Computed values

Within r2SCAN ΔSCF on r2SCAN+rVV10 geometries, a surface Zr atom (bonded to 6 O, and to O of the adsorbate; 1.1 Å below the adsorbate-free surface's top heavy atom) beside the adsorbed product of the step O-H* + MoO2Cl2 → O-MoO2Cl* + HCl on ZrO<sub>2</sub>(001) (monoclinic, hydroxylated, bridging OH at 7.5 nm⁻²) (adsorbed at a surface density of 0.93 × 10¹⁴ per cm²) (remark: its lab check passed, but had no case like this; its calibration, in a metal, may not carry over; the product may have lower forms; less sure for a transition metal in a compound) is found to have a binding energy E<sub>b</sub> of the zirconium 3d5/2 level with respect to the vacuum level of the surface without adsorbates (calibrated to one measured line) of 186.50 eV.